Calculated properties

Calculations on Al/P co-doped tetragonal HfO2 (P42/nmc) with 6.25% Al and 6.25% P on the cation sites (cell and ions relaxed to zero stress, single Hf28Al2P2O64 SQS cell) with r2SCAN+rVV10 (remark: the tetragonal cell is distorted, and is tetragonal only on average) yield a crystallographic density of 9.720 g/cm^3 and an effective IR-active phonon frequency of 266 cm^-1. With PBE0-D3(BJ)//ωB97X-D3(BJ), we obtain for the gas-phase dissociative ionization e⁻ + Rh(CO)(CNMe) → Rh(CNMe) + CO⁺ + 2 e⁻ (CNMe: methyl isocyanide) (remark: not checked against measurements) a thermochemical threshold at 0 K of 15.90 eV. With r2SCAN+rVV10, we obtain for Co adatom on a free-standing 1H-MoTe2 monolayer containing a single top-layer Te vacancy (at the highest point of the minimum-energy path through the sheet) a height above the mid-plane of the sheet of -2.89 angstrom, a Bader charge of Co of 0.40 e, an atomic moment of cobalt by Hirshfeld analysis of 1.86 μ_B, a total magnetic moment of 3 μ_B, a nearest-neighbor Co–Te distance of 2.43 angstrom and a deformation energy of the sheet of 0.36 eV. Calculations on the gas-phase ion-pair formation e⁻ + Co(CO)2(NO)(PH3) → Co(CO)2(PH3)⁺ + NO⁻ + e⁻ with r2SCAN-D4//ωB97X-D3(BJ) (remark: not checked against measurements) yield a thermochemical threshold at 0 K of 9.38 eV. Calculations on the reaction CoCp(CO)2* → Co(cyclo[CCHCHCHCH])(CO)2* + H* on Si-terminated CoSi2(111) with RPBE//rev-vdW-DF2 yield an activation barrier relative to the adsorbed reactant of 1.02 eV and a transition-state level on the energy profile, with the gas-phase reactant as zero of 1.07 eV. With r2SCAN with spin–orbit coupling + a Boltzmann size-effect model, we obtain for the palladium zinc phosphide Pd5ZnP [P4/mmm, #123] (grain-boundary-free, perfectly rough surfaces (p = 0), orientationally averaged) (remark: not checked against measurements; its bulk resistivity comes from a calculation that missed its lab check) an electrical resistivity at T = 295 K for a square cross-section interconnect line with 5 nm width of 45.0 μΩ cm, an electrical resistivity at T = 295 K for a square cross-section interconnect line with 10 nm width of 28.6 μΩ cm, an electrical resistivity at T = 295 K for a square cross-section interconnect line with 20 nm width of 20.2 μΩ cm and an electrical resistivity at T = 295 K for a square cross-section interconnect line with 50 nm width of 15.3 μΩ cm. With r2SCAN+rVV10, we obtain for a free-standing (101) slab of monoclinic (P21/c) Hf0.5Zr0.5O2 with 5 cation layers (bare, with alternating planes of hafnium and zirconium) (remark: not checked against measurements) a surface stress along the 5.21 Å cell edge (tensile positive) of 1.80 N/m, a surface stress in the in-plane direction orthogonal to the 5.21 Å edge of the surface cell (positive values tensile) of 0.95 N/m and an absolute shear surface stress along the 5.21 Å lattice vector of 0.75 N/m. With DFT (r2SCAN), we obtain for S_As at the (110) APB in indium arsenide InAs [F-43m, #216] (laterally displaced from the ideal structure, net charge +1 e (e > 0)) a Bader charge on S at the site closest to the fault plane of -0.83 e, a nearest-neighbor distance of S on the site nearest the fault plane of 2.352 angstrom, a Bader charge on S in the bulk-like region far from the fault of -0.99 e and a S nearest-neighbour distance far from the fault plane of 2.668 angstrom. Calculations on an In atom (bonded to 6 O at 2.12 to 2.40 Å) in non-crystalline In2O3 (melt-quench model no. 4, without defects) with r2SCAN with semicore states (remark: such values missed their lab check, which had only other elements; a learned potential made the glass) yield a ¹¹⁵In nuclear quadrupole coupling constant (C_Q) of 292 MHz. With r2SCAN+rVV10, we obtain for P42/nmc tetragonal ZrO2 containing 6.25% cerium on the metal sites (lattice-matched to the polar phase's (001) plane under +2% biaxial strain, own minimum-energy orientation, cation disorder from a single Zr30Ce2O64 SQS) (remark: not checked against measurements; the tetragonal cell is distorted, and is tetragonal only on average) a mean optical dielectric constant of 4.95. Calculations on the elementary step CH3NC(CH2)NCH3* → CH3NCCH2* + CH3N* on Si-terminated IrSi(011) (b < a < c setting) with RPBE//rev-vdW-DF2 yield an activation barrier relative to the adsorbed reactant of 1.15 eV. With r2SCAN-D4//PBE0-D3(BJ), we obtain for the gas-phase reaction MoOCl3 → MoOCl2 + Cl a Δ_rH(298 K) of 348.3 kJ mol⁻¹. Calculations on the reaction O-H* + SiMe3(NMe2) → O-SiMe3* + HNMe2 (first ligand exchange) on hydroxylated hexagonal La2O3(0001), with 10.0 OH per nm² (1.20 nm² cell) with r2SCAN+rVV10 (remark: this method missed its lab check on barriers; a higher saddle may lie on the way) yield an activation barrier relative to the adsorbed state of 1.01 eV, a relative energy of the transition state (zero = separated reactants) of 0.22 eV, a reverse barrier height with respect to the products in their adsorbed state of 2.01 eV and an energetic span of the reaction path, desorption included (largest rise from any state to a later one) of 1.01 eV. Calculations on CH3C(CH2)CH2 adsorbed on Al-terminated RuAl(100) precovered with 1.9 tmm per nm² (1.07 nm² cell, tmm: trimethylenemethane) with RPBE//rev-vdW-DF2 (remark: the same calculation in rev-vdW-DF2 missed its lab check on clean surfaces) yield a formation energy ΔE_f with respect to gaseous CH4 and H2 of 3.84 eV and a shift in adsorption energy vs. the clean surface (positive if weaker) of 0.28 eV. Calculations on B on the O site in corundum (Al2O3) (at the chemical-potential limit giving the lowest formation energy, Δμ(B) = -0.09 eV, Δμ(O) = -5.51 eV (elemental references)) with r2SCAN with HSE06 band edges (remark: an unsure finite-size correction; not checked against measurements) yield a ΔE_f(q = +5) with the Fermi energy at the VBM of -10.88 eV, a ΔE_f(q = +4) with the Fermi energy at the VBM of -8.15 eV, a ΔE_f(q = +3) with the Fermi energy at the VBM of -6.34 eV and a ΔE_f(q = -3) with the Fermi energy at the VBM of 25.39 eV. With LDA on r2SCAN+rVV10 geometries, we obtain for C impurity replacing Hf at the 180° DW on (010) in the polar o-phase (Pca2_1) of Hf0.5Zr0.5O2 (opposite sign of tetragonal distortion in the two domains, no polar-layer offset, local Pbca structure, cations layered along [001], defect of charge 0 at fractional coordinates (0, 0, 0) of the paraelectric parent, wall area 53 Å² per defect, oxygen crosses the cation plane as the wall moves) (remark: not checked against measurements) a domain-wall step barrier through the defect, easier direction of 2.921 eV, an activation energy for the domain wall to step through the defect (harder direction) of 2.945 eV, an overall energy barrier for the domain wall to pass the defect, easier direction of 2.984 eV, an E_a for domain-wall motion past the defect (overall, hard direction) of 2.990 eV and an energy barrier for moving the defect-free domain wall over the same wall area of 0.766 eV. Calculations on the reaction SiHCl* → Si* + HCl(g) (elimination from an adsorbed fragment; the group's Cl leaves with one of its own H atoms) bridging the two atoms of one dimer (Ge and Ge) on 2×1-reconstructed Si(001) with a single atomic layer of Ge at the surface, otherwise H-saturated (2.36 nm² surface cell) with transition-state theory on HSE06-D3(BJ)//r2SCAN+rVV10 with a ωB97M-V cluster correction (remark: not checked against measurements) yield a log10 of the rate constant in s⁻¹ at 400 °C of -6.5, a log10 of the rate constant in s⁻¹ at 600 °C of -1.8, a log10 of the rate constant in s⁻¹ at 800 °C of 1.1 and a log10 of the rate constant in s⁻¹ at 1000 °C of 3.1. With r2SCAN + dilute-defect thermodynamics with r2SCAN vibrations, we obtain for a Li interstitial in intermetallic Al3Li [Pm-3m, #221] ((Li-Li)_Li dumbbell interstitial, ~⟨001⟩ orientation) (remark: not checked against measurements) a base-10 logarithm of the equilibrium number of defects per lattice site at 400 °C in the stoichiometric compound of -14.2, a log10 c_eq (per lattice site) at 400 °C, Al-rich by 0.2 at.% of -14.3 and a log10 c_eq (per lattice site) at 400 °C, Li-rich by 0.2 at.% of -14.2. Calculations on GaEt3 adsorbed on Si(100)-(2×1), with one OH and one H on each dimer, and every OH on the same side of the row (associative (non-dissociative) adsorption at 0.85 nm⁻²) with RPBE-D3//r2SCAN+rVV10 (remark: not checked against measurements) yield an adsorption energy, negative when adsorption is favourable of -0.79 eV. Calculations on the band of the Hf-Cl stretch of Cl bonded to Hf and Ru (2 modes per cell) at the reacting site after the step HfCl4 → HfCl3* + Cl* on pristine Ru(0001) (cell area 1.0 nm²) with DFT-PBEsol (remark: the product may have lower forms) yield a bond length averaged over the stretching bonds of 2.397 angstrom. With harmonic transition-state theory on RPBE//rev-vdW-DF2, we obtain for the reaction CH4* → CH3* + H* on Ir(111) precovered with 5.8 CH3C per nm² (1.03 nm² cell) a base-10 logarithm of the per-site reverse rate constant in s⁻¹ at 300 °C and unit coverages of 7.6 and a base-10 logarithm of the reaction probability per incident gas molecule at 300 °C, if not blocked by the layer of -14.1. With DFT (r2SCAN), we obtain for Ge on Si's site next to P on Si's site in β-Si3N4 [P63/m] (charge +1) (remark: such values missed their lab check) a Si 2p binding energy shift relative to defect-free bulk in the initial-state approximation (single atom 4.4 Å from the defect centre) of 0.65 eV. Calculations on a free-standing (101) film of 2 cation layers cut from tetragonal (P42/nmc) ZrO2 (indexed on a 3.6 × 3.6 × 5.2 Å cell, with 4 H2O taken up on each face per 45 Å² cell) with PBEsol on r2SCAN+rVV10 geometries (remark: not checked against measurements) yield a total energy referenced to the bulk monoclinic (P21/c) crystal and isolated H2O molecules at T = 0 K of -178.6 meV per cation and a polymorph energy of the bulk from which the slab was cut, measured from the monoclinic (P21/c) bulk of 78.7 meV per cation. Calculations on a pair made of Sn on the Hf site and an O vacancy in monoclinic HfO2 [P2_1/c, #14] (charge +2, on the O site with 3 Hf at 2.04 to 2.14 Å, atom: Sn with 6 O at 2.02 to 2.15 Å, part of the defect) with DFT (r2SCAN) yield a Sn Bader charge q (ground state) of 2.50 e. With ωB97M-V//r2SCAN+rVV10, we obtain for Mo(NtBu)2(NMe2)2 adsorbed on amorphous SiO2 with 4.1 F per nm² (associative (non-dissociative) adsorption at 0.69 nm⁻²) (remark: not checked against measurements; one small patch, and a learned potential made the glass; the surface is metastable, as it has a lower form) an adsorption energy, negative when adsorption is favourable of -1.08 eV. With rev-vdW-DF2, we obtain for Al(C2H5)3* on Al/Ni-terminated NiAl(110) (remark: this method missed its lab check on binding energies) a harmonic Gibbs free energy of adsorption at 10 Pa and 200 °C of 0.24 eV, a harmonic Gibbs free energy of adsorption at 10 Pa and 300 °C of 0.53 eV and a harmonic Gibbs free energy of adsorption at 10 Pa and 400 °C of 0.82 eV. With r2SCAN+rVV10, we obtain for zinc-blende-type AlN alloyed with Zn and W at cation fractions of 25% and 8.33%, respectively (cell and ions relaxed to zero stress, single Al32Zn12W4N48 SQS cell) (remark: not checked against measurements) a ΔE vs. wurtzite (B4) of -33.4 meV per formula unit. Calculations on an O atom (bonded to 2 In and 1 Ga; 3.00 Å from the defect) at interstitial H (charge -1; as a hydroxyl; nearest metals Zn at 2.6 Å, Ga at 2.6 Å, Ga at 2.7 Å, In at 3.3 Å and In at 3.3 Å) in In-Ga-Zn oxide (amorphous, 1:3:2 metal atomic ratio) with LAK on r2SCAN geometries (remark: such values missed their lab check; a learned potential made the glass; metals trap two of the electrons, and in HSE06 such forms are almost never as stable as charge +1) yield a ¹⁷O C_Q of 4.87 MHz. With scalar-relativistic LDA, we obtain for a single gas-phase pair of neutral Zn and Lu atoms (lowest electronic state found, head-on collision, vs. center-of-mass energy) (remark: not checked against measurements) a r_min(E = 1000 eV) of 0.649 angstrom and a r_min(E = 3000 eV) of 0.474 angstrom. With r2SCAN+rVV10//rev-vdW-DF2, we obtain for the reaction SiHCH3* → SiCH3* + H* on Si-terminated ZrSi2(021) (axes c < a < b) (remark: not checked against measurements) a reaction energy E_rxn, non-interacting separate adsorbates of -0.46 eV. With HSE06 on r2SCAN geometries, we obtain for a Zn atom (bonded to 4 O; 3.85 Å from the defect) at interstitial H (charge +1; as a hydroxyl; nearest metals Zn at 2.4 Å, Zn at 2.5 Å, In at 2.7 Å, Ga at 2.7 Å and Zn at 2.8 Å) in amorphous InGaZnO4 (cooled at 3 K/ps) (remark: such values missed their lab check; a learned potential made the glass; includes a lasting rearrangement of the glass) a ⁶⁷Zn NMR quadrupolar coupling parameter C_Q of 14.5 MHz. With r2SCAN+rVV10, we obtain for wurtzite Al0.75Sc0.25N doped with 8.33% Y on the cation sites (no applied stress, one quasirandom Al32Sc12Y4N48 supercell, lowest-energy route found for polarity inversion of 48 f.u., path unconstrained) a volume per cation at the transition state of 23.77 Å3, a saddle-point c/a ratio of 1.516 and a theoretical band gap E_g (at the transition state) of 3.08 eV.